When Pb2Sb3AsO12 (P312, #149) is calculated with SevenNet-l3i5 (machine-learned potential), the E_f is -1.38 eV atom⁻¹.
We ran PBE+D3(BJ) on ordered W0.5Mo0.5Te2 (Pmn21, #31) and found that its E_f is -0.16 eV atom⁻¹.
We ran r2SCAN+D4 on Ga2TeSSe (Cc, #9) (remark: doubtful: it includes the strain energy of another functional's geometry) and found that its E_f is -0.61 eV atom⁻¹.
We ran PBE+D3 on In4Ga2Al2Sb3As5 (Amm2) (remark: doubtful: it includes the strain energy of another functional's geometry) and found that its E_f is -0.23 eV atom⁻¹.